DFT results

GGA-PBEsol run on P2SiZn (No. 160) finished: calculated band gap = 0.0 eV; vs lab value: P2SiZn (chalcopyrite, I-42d): band gap 2.07 eV (pseudodirect)
GGA-PBE run on AsGaInN (No. 160) finished: volume = 20 Å³ per atom
DFT-LDA run on ThCr2Si2-type As2BaPd2, (100) slab, 6.7 Å slab finished: density of states within about 0.2 eV of the Fermi level = 0.541 states/eV per atom
PET-MAD-S 1.6 (machine-learned potential) run on ordered Si2.5Ge0.5C2 (No. 8), neutral native Ge interstitial, 30-atom supercell, referenced to the pure elements finished: formation energy = 7.0 eV